Calculated properties

TiNb2Ru3 (P-3m1), (10-10) surface, 11.4 Å film | vdW-DF3-opt2 | density of states within about 0.2 eV of the Fermi energy: 0.855 states/eV per atom